Simulation summary

1. Ru₂CuAl₃ in Cmmm, #65: PET-OMat-S (machine-learned potential) (remark: without LO-TO splitting) highest phonon wavenumber at q = 0 (without LO–TO splitting) 381 cm^-1